r2SCAN gives La6MnSn2S14 (P3, no. 143) a 300 K effective density of valence-band states NV of 3.3e+20 per cm³, an energy separation to the next valence band of the same spin of 0.00 eV and an energy spacing ΔE between the α- and β-spin valence-band tops of 0.54 eV.